DFT results

Q: What does r2SCAN with semicore states give for an O atom (bonded to 2 In, 1 Ga and 1 Zn at 1.85 to 2.26 Å) in a-InGaZnO (In:Ga:Zn = 3:2:1) (quenched sample no. 4, free of defects) (remark: such values missed their lab check; a learned potential made the glass)?
A: The ¹⁷O C_Q is -2.83 MHz.

Task: estimate the ωB97M-V/SMD//B3LYP-D4 result for the aqueous cleavage of the Ta-O bond of TaO(OH)2-OTaO(OH)2 (a cluster model of Ta2O5) by HF2⁻ with NH4⁺ (3 further explicit waters, etchant at 1 mol/L, its parts already together, a path on which the metal first binds the new group) (remark: this method missed its lab check; rough, as its top isn't a saddle; the metal has fewer neighbors than in many solids, so may react far more easily than its film; the metal may hold too few waters; ωB97M-V's barriers on metals are below measured ones; forms with a further bridge, which can be much lower, were left out).
Answer: log10 k (Eyring, per bond, k in s⁻¹, 25 °C, 1 M preassociated etchant) 1.7

Task: estimate the rev-vdW-DF2//r2SCAN+rVV10 result for the reaction H(g) + CH3* → CH4(g) (abstraction by a radical) at a surface C atom on otherwise H-covered 2×1 surface of diamond(001) (H adsorbed on a neighbouring C atom, 1.01 nm² slab cell) (remark: not checked against measurements).
Answer: adsorption energy before reaction (negative if bound) -0.03 eV, reaction energy from separated reactants to separated products -0.85 eV, reaction energy ΔE, separated reactants → adsorbed products (before desorption) -0.97 eV and energy needed to release the adsorbed product into the gas phase 0.11 eV

Q: What does DD-PBE0 on HSE06 geometries give for a defect pair of a substitutional manganese impurity at the gallium site and a substitutional germanium impurity at the gallium site in wurtzite GaN in No. 186 (charge 0, spin 5/2, about C1 symmetry, nucleus: Ge with 4 N at 1.83 to 1.89 Å, part of the defect, 3.21 Å from the atom with the most spin) (remark: the isotropic part lacks core polarization)?
A: The isotropic ⁷³Ge hyperfine constant is -1.90 MHz and the ⁷³Ge anisotropic hf coupling A_aniso (A∥ = A_iso + 2A_aniso) is -0.08 MHz.

Q: What does ωB97M-V/SMD//B3LYP-D4 give for the third transition state in the aqueous cleavage of the Ge-O bond of GeF3-OSi(OH)3 (a cluster model of a silicate of Ge) by HF2⁻ (3 further explicit waters, etchant at 1 mol/L, associative path; at this point: 3 H transfers)?
A: The Ge–O(leaving group) Wiberg bond index is 0.43, the IAO atomic charge at the Ge centre is 1.86 e and the IAO atomic charge on the departing O atom is -0.88 e.

Task: estimate the transition-state theory on RPBE//r2SCAN+rVV10 result for the reaction O-WF5* + glycol → O-WF4(OCH2CH2OH)* + HF (co-reactant's ligand exchange; following O-H* + WF6 → O-WF5* + HF; the grafted W is bonded to one O of the surface) on SiO2(101) (α-cristobalite, 4.9 single silanols/nm²) (A_cell = 1.63 nm²) (remark: r2SCAN+rVV10 missed its lab check on barriers).
Answer: log10(r/s⁻¹) per free site from the gas at 1 Torr and 200 °C -13.5, log10(r/s⁻¹) per free site from the gas at 1 Torr and 300 °C -11.5, log10(r/s⁻¹) per free site from the gas at 1 Torr and 400 °C -10.1, base-10 logarithm of the forward reaction rate constant (s⁻¹) from the adsorbed complex at 100 °C -8.7, base-10 logarithm of the forward reaction rate constant (s⁻¹) from the adsorbed complex at 200 °C -4.7 and base-10 logarithm of the forward reaction rate constant (s⁻¹) from the adsorbed complex at 300 °C -2.1

Q: What does RPBE//rev-vdW-DF2 give for the reaction 1/2 [RhCl(CO)2]2(g) + 1/2 H2O2(g) → Rh(s) + 2 CO(g) + 1/2 O2(g) + HCl(g) (remark: this method missed its lab check, putting depositions too far uphill)?
A: The reaction energy (electronic) is 2.32 eV, the Gibbs reaction energy at 200 °C, all gases at 1 bar each is 0.45 eV, the Gibbs reaction energy at 300 °C, all gases at 1 bar each is 0.11 eV and the Gibbs reaction energy at 400 °C, all gases at 1 bar each is -0.22 eV.

Task: estimate the hybrid DFT (HSE06) result for a defect pair of a substitutional titanium impurity at the gallium site and a substitutional beryllium impurity at the gallium site in beta-Ga2O3 (charge +1, spin 1/2, on the Ga site with 4 O at a mean 1.84 Å and the Ga site with 6 O at a mean 2.00 Å, about Cs symmetry, nucleus: Ga with 6 O at 1.91 to 2.10 Å, 2.1 Å from the atom with the most spin, mean of 2 alike) (remark: the isotropic part lacks core polarization).
Answer: gallium-69 contact hyperfine constant -47.3 MHz and dipolar hyperfine coupling T(⁶⁹Ga) (A∥ = A_iso + 2T) -0.82 MHz

Q: What does LAK with a full core hole on r2SCAN geometries give for an O atom (neighbours Ga at 1.86 Å (which has 5 O), Ga at 1.90 Å (5 O), In at 2.09 Å (5 O)) in amorphous InGaO_x (In/Ga = 1/2) (sample 8, generated by quenching, no defect introduced, smeared by 1 eV, energy axis anchored to the peak position measured for ZnO) (remark: not checked against measurements; a learned potential made the glass)?
A: The σ_peak (O K-edge absorption, 1st of 5 peaks) is 1.11 Mb, the σ_peak (O K-edge, 2nd of 5 peaks) is 0.80 Mb, the O K-edge XAS peak height (absolute cross section, 3rd of 5 peaks) is 0.70 Mb, the σ_abs at the 4th of 5 O K-edge maxima is 0.46 Mb and the σ_abs at the 5th of 5 O K-edge maxima is 0.50 Mb.

Task: estimate the DFT (PBEsol) result for NbAl3 in No. 139 (D0₂₂-type, [1-10] shear on (110), only the resolved shear stress nonzero) (remark: past the first instability in r2SCAN).
Answer: shear stress based on instantaneous area at a shear strain γ of 19% 11.5 GPa, shear stress based on instantaneous area at a shear strain γ of 21% 11.2 GPa and shear stress based on instantaneous area at a shear strain γ of 24.5% 9.34 GPa

Task: estimate the r2SCAN + T-matrix and Boltzmann transport result for a substitutional cobalt impurity at the zinc site in ZnInGaO4 in No. 160 (ordered model, q = +1, spin moment 4 μ_B, without phonon-carrier scattering, n_def = 1×10²⁰ cm⁻³) (remark: this method missed its lab check on dopants that give free carriers; the defect's scattering is probably a little low; leaves out scattering by the defect's spin or reorientation; the change in the bonds probably reaches beyond the atoms calculated; the real, disordered material conducts heat much less well).
Answer: average phonon-defect relaxation rate 1/τ at 0.5 THz, force-constant change only 0.0035 ns⁻¹, average phonon-defect relaxation rate 1/τ at 1 THz, force-constant change only 0.072 ns⁻¹, average phonon-defect relaxation rate 1/τ at 1.5 THz, force-constant change only 0.61 ns⁻¹, average phonon-defect relaxation rate 1/τ at 2 THz, force-constant change only 3.2 ns⁻¹, average phonon-defect relaxation rate 1/τ at 3 THz, force-constant change only 31 ns⁻¹ and average phonon-defect relaxation rate 1/τ at 4 THz, force-constant change only 22 ns⁻¹

Task: estimate the r2SCAN + one-dimensional multiphonon theory with HSE06 coupling result for a defect pair of an interstitial hydrogen atom and a substitutional silicon impurity at the aluminum site in alpha-Al2O3 in No. 167 (total spin moment of 1 μB in the +1 charge state and 0 μB in the 0 charge state, with a metastable structure in the 0 charge state) (remark: one charge is never the lowest (negative U); other routes probably dominate; such values missed their lab check badly, and real capture can be far faster).
Answer: direct nonradiative multiphonon electron capture cross section at room temperature, initial charge state +1 2.6e-14 cm²

Q: What does rev-vdW-DF2//r2SCAN+rVV10 give for the etch reaction Mo(s) + 2 CO(g) → Mo(CO)2(g) of Mo (bulk) in Im-3m (remark: not checked against measurements)?
A: The net reaction energy per atom removed is 3.24 eV.

Q: What does HISS give for an N dangling bond (backed by three Si) near the interface of Si3N4 on Si(111) (5.2 Å into the amorphous Si3N4 from interface 1, total charge 0, reaction: N-H + H′2 → N-H′ + HH′) (remark: one path at one site in one model; not checked against measurements)?
A: The E_IS − [E(neutral passivated site) + E(H2, gas)] is 0.60 eV and the energy of the reaction end point, taking the isolated charge-neutral passivated site plus H2(g) as zero is 0.60 eV.

Task: estimate the r2SCAN+rVV10 result for the ligand transfer F* + Si(CH3)3(NMe2) → NMe2* + SiF(CH3)3, which hands NMe2 to a top Hf atom (originally bonded to 5 F and 3 O) on surface-fluorinated monoclinic HfO2(-111) (F coverage: 18.3 atoms/nm²) (1.31 nm² slab cell) (remark: the starting site has a lower form; the surface is metastable, as it has a lower form).
Answer: bond distance of the new N–Hf bond in the final state 1.98 Å

Q: What does PBEsol on rescaled r2SCAN geometries give for a free-standing [10-10] nanowire (d = 1.02 nm) of Ti in No. 194 (24 atoms per unit cell)?
A: The largest atomic moment, m_max is 0.67 μ_B, the algebraically smallest magnetic moment on any atom (largest moment defined as positive) is -0.67 μ_B and the summed site magnetic moments Σm_i per 24-atom cell is 0.00 μ_B.

Task: estimate the HSE06 ΔSCF on r2SCAN geometries result for a metal with a share of the trapped electrons at an O vacancy holding one H (charge -1; with two electrons trapped on metals) in a-InGaZnO (In:Ga:Zn = 2:1:3) (remark: not checked against measurements; a learned potential made the glass; most sites may ionize in a larger cell; some sites aren't minima in HSE06; some sites include a lasting rearrangement of the glass; most sites are probably less stable than at charge +1).
Answer: 1σ spread of the In 3d core-level binding-energy shift over 27 sites where that atom is In 0.31 eV and 1σ spread of the Zn 2p core-level binding-energy shift over 10 sites where that atom is Zn 0.33 eV

Task: estimate the PBEsol on HSE06 geometries result for a defect pair of a substitutional germanium impurity at the silicon site and a substitutional aluminum impurity at the silicon site in 4H-SiC (4H polytype, charge 0, spin 1/2, on the hexagonal site of Si and the hexagonal site of Si, about C1 symmetry, nucleus: C with 4 Si at 1.89 to 1.90 Å, 3.0 Å from the atom with the most spin) (remark: probably depends on the cell's size).
Answer: A_iso(¹³C) 3.51 MHz, b(¹³C) (where A∥ = a + 2b) 6.10 MHz and N↑ − N↓ in the atom's Voronoi cell 0.056 electrons

Task: estimate the harmonic transition-state theory on optB88-vdW//rev-vdW-DF2 result for the elementary step TiF4* → TiF3* + F* on Al3Ti(110) (Al termination) with CH3CH(CH2)CH3 pre-adsorbed at 3.6 per nm² (slab cell with a surface area of 1.4 nm²) (remark: the same calculation in rev-vdW-DF2 missed its lab check on clean surfaces' barriers; the saddle has no imaginary mode on a rigid slab; the layer rearranges into a higher form than its reference, and a lower one may exist; may be too fast, as any rise to the separated fragments isn't counted).
Answer: log₁₀ of the forward rate constant k_f (s⁻¹) at 200 °C 4.2, log₁₀ of the forward rate constant k_f (s⁻¹) at 300 °C 5.8, log₁₀ of the forward rate constant k_f (s⁻¹) at 400 °C 6.8 and log₁₀ of the reaction probability per gas-surface collision at 300 °C, without blocking by the layer 0.0

Q: What does r2SCAN on HSE06 geometries give for a substitutional rhenium impurity at the aluminum site in w-AlN (charge +2, spin 1, about C3v symmetry, nucleus: Al with 4 N at 1.87 to 1.96 Å, 3.22 Å from the atom with the most spin, mean of 3 alike)?
A: The quadrupole coupling constant C_Q(²⁷Al) is 6.26 MHz and the N↑ − N↓ in the atom's Voronoi cell is 0.013 electrons.

Task: estimate the ωB97M-V//r2SCAN+rVV10 result for the reaction Pb* + 2 F* + HCOOH(g) → Pb vacancy + PbF(HCOO)(g) + HF(g) at a top Pb atom (originally bonded to 7 F) on β-PbF2(111) slab (1.35 nm² slab cell) (remark: r2SCAN+rVV10 missed its lab check on which materials etch; may include a rearrangement of the surface; the vacancy's form may be peculiar to r2SCAN+rVV10).
Answer: net reaction energy per atom removed 2.63 eV

Task: estimate the TASK result for an O vacancy near the interface of orthorhombic HfO2(100) on amorphous SiO2 (0.6 Å into the amorphous SiO2 from interface 1, at a site bonded to 1 Hf + 1 Si) (remark: one site in one model; the same calculation in HSE06 missed its lab check).
Answer: effective electron correlation energy, U_eff, of the defect in charge state +1 -1.86 eV and effective electron correlation energy, U_eff, of the defect in charge state 0 3.02 eV

Task: estimate the PBEsol ΔSCF on r2SCAN+rVV10 geometries result for a C atom (bonded to 3 H and Si; one of 3 alike) of intact adsorbed SiHMe3 on bare Ge(100), with buckled dimers (p(2×2)) (coverage 0.78 per nm²) (remark: its lab check passed, but had no case like this).
Answer: E_B(C 1s) (adsorbate-free surface E_vac = 0, calibrated to one experimental line) 289.15 eV

Task: estimate the PW6B95-D3(BJ)//ωB97X-D3(BJ) result for the gas-phase oxidative addition Ir(EtCp)(CO) + H2O → IrH(EtCp)(OH)(CO) (remark: the same calculation in ωB97M-V missed its lab check on transition metals' reaction enthalpies; strong spin-orbit coupling is left out).
Answer: ΔH_rxn at 298 K -131.2 kJ/mol

Task: estimate the r2SCAN+rVV10 with HSE06 band edges result for As on S's site in galena (PbS) in Fm-3m (with the pure elements as reservoirs) (remark: not checked against measurements).
Answer: midgap formation energy 1.40 eV and most stable charge state with the Fermi level at midgap -1 e

Task: estimate the DFT (r2SCAN) result for Ga vacancy near the interface of coherently strained Al0.25Ga0.75N on GaN(0001) (GaN side of interface 2, the N-face (000-1) of GaN facing Al0.25Ga0.75N, 1.6 Å in, 4 N neighbours) (remark: one site in one model; one charge is only metastable; the defect moves or rebonds away from this site; the same calculation in HSE06 missed its lab check).
Answer: trap energy E_T − E_V for the +4/+3 transition, with respect to the GaN valence band -0.46 eV

Task: estimate the HISS result for a substitutional nickel impurity at the lanthanum site in hexagonal La2O3 (spin state with total moment 3 μB for defect charge 0 and 2 μB for defect charge -1).
Answer: configuration coordinate displacement ΔQ for the 0/-1 transition 2.36 amu^½ Å and max. atomic displacement, 0/-1 0.21 Å

Q: What does DFT (r2SCAN) give for an O atom (bonded to 4 In; 3.15 Å from the defect) (the lower in coupling of 2 such) at an O vacancy (charge 0; the missing O was bonded to 3 In and 1 Zn; nearest metals In at 2.1 Å, Zn at 2.1 Å, In at 2.1 Å, In at 2.4 Å and In at 3.8 Å) in amorphous In-Zn oxide (In:Zn = 5:1) (remark: such values missed their lab check; a learned potential made the glass; it may ionize in a larger cell)?
A: The ¹⁷O C_Q is -2.45 MHz and the asymmetry parameter of the nuclear quadrupole interaction is 0.62.

Q: What does HSE06 ΔSCF on r2SCAN+rVV10 geometries give for an O atom (in C6H14O3V; bonded to C and V; accepting an H bond from N; one of 2 alike) of the adsorbed product of the step N-H* + VO(OiPr)3 → N-VO(OiPr)2* + iPrOH on β-Si3N4(0001) with 6.0 NH2 and 6.0 NH per nm² (coverage 0.67 per nm²) (remark: its lab check passed, but had no case like this; the product may have lower forms)?
A: The E_B(O 1s) (adsorbate-free surface E_vac = 0, calibrated to one experimental line) is 535.55 eV.

Q: What does r2SCAN+rVV10 give for the etch step *Zn + *OH + HF(g) + H2O(g) → *Zn-F + H2O(g) + H2O(g) (HF turning OH into H2O, with H2O as the proton's relay) on wurtzite-phase ZnO(0001) with a bridging OH density of 5.6 nm⁻² (A_cell = 1.08 nm²) (remark: other bonds change too; the polar slab has an unscreened field; the saddle covers only a later part of the step; so low a frequency is only rough)?
A: The lower bound on the wavenumber of the unstable (imaginary) mode at the TS is 111 cm-1.

Q: What does DFT (r2SCAN) give for an O atom (bonded to 1 In, 1 Ga and 1 Zn; to 1 In, 1 Ga and 2 Zn without the defect; 3.16 Å from the defect) at an O vacancy with one H 4.8 Å away (charge -1; as H on metal; the missing O was bonded to 1 In and 2 Zn; the metals nearest to the vacant site are In at 1.4 Å, Zn at 2.0 Å, Zn at 2.5 Å, Zn at 3.1 Å and Zn at 3.3 Å) in a-InGaZnO (In:Ga:Zn = 1:1:2) (remark: not checked against measurements; a learned potential made the glass; metals trap two of the electrons, and in HSE06 such forms are almost never as stable as charge +1; without the cell's charged background, about 0.2 eV higher per unit of positive charge; with the core hole its sign may differ)?
A: The initial-state O 1s core-level binding energy shift relative to the O average in the defect-free film is -0.66 eV and the initial-state O 1s core-level binding energy shift relative to the same atom in the defect-free structure is -0.18 eV.

Task: estimate the DFT (r2SCAN) result for an O atom (bonded to 1 In, 1 Ga and 1 Zn; 3.93 Å from the defect) at interstitial H (charge -1; as H on metal; nearest metals Zn at 1.7 Å, In at 1.9 Å, Zn at 2.6 Å, In at 3.2 Å and In at 3.3 Å) in a-InGaZnO (In:Ga:Zn = 5:1:3) (remark: not checked against measurements; a learned potential made the glass; usually not the lowest form at this charge; includes a lasting rearrangement of the glass; without the cell's charged background, about 0.2 eV higher per unit of positive charge; with the core hole its sign may differ).
Answer: initial-state O 1s core-level binding energy shift relative to the O average in the defect-free film 0.17 eV and initial-state O 1s core-level binding energy shift relative to the same atom in the defect-free structure -0.03 eV